## monoclinic TiNiNa₂O₄ (space group No. 10), (100) biaxial strain, ε_∥ = +1.5%, ε_⊥ = 0
RPBE+U results
highest spin moment of any atom: 1.798 μB

## tetragonal NbW₂ (space group No. 139)
PBEsol results
ρλ perpendicular to the c-axis: 8.710 10⁻¹⁶ Ω m²
ρλ product along [001]: 10.32 10⁻¹⁶ Ω m²

## tetragonal ordered Ge₀.₅Sn₀.₅O (space group No. 99)
LDA results
ΔE_f: -1.43 eV atom⁻¹

## rhombohedral NbAgS₃ (space group No. 148), 38% unlike-species pairs, R3 ordering
MACE-MPA-0 (machine-learned potential) results
V/N: 21.2 Å3/atom

## orthorhombic VTi₃O₈ (space group No. 21), -3% axial strain in the [100] direction
r²SCAN results
highest spin moment of any atom: 0.943 μB
ΔE vs. the undeformed cell: 4.373 meV per atom
uniaxial stress σ (positive in tension): -3.659 GPa

## tetragonal SnZnCu₂S₄ (space group No. 82), ε_biax = -0.8% in the (001) plane
r²SCAN results
ε_⊥ (normal to the (001) plane): 0.981 %

## hexagonal PbSb (space group No. 187)
LDA results
V/N: 27.5 Å3/atom

## B2 FeRh (space group Pm-3m)
r²SCAN results
θ_D^el: 417.4 K

## corundum-type Ti₂O₃ (space group No. 167), uniaxial [0001] strain of +1.5%, laterally clamped
MACE-MPA-0 (machine-learned potential) results
ΔE vs. the undeformed cell: 2.022 meV per atom
uniaxial stress σ (positive in tension): 4.085 GPa

## orthorhombic NbPF (space group No. 65)
vdW-DF results
theoretical energy gap: 0.00 eV

## tetragonal ordered CdS₀.₅Se₀.₅ (space group No. 115), +2% axial strain in the [100] direction
PET-OMat-S (machine-learned potential) results
remark: without LO-TO splitting
highest phonon wavenumber at q = 0 (without LO–TO splitting): 231 cm^-1

## orthorhombic ordered Sn₀.₅Si₀.₅O₂ (space group No. 65)
r²SCAN results
a-axis length: 6.250 Å
lattice constant b: 6.422 Å
c lattice constant: 2.945 Å
crystal density: 5.923 g cm⁻³
mean nearest-neighbour distance: 1.833 Å
shortest Sn–neighbor distance in the first coordination shell: 2.012 Å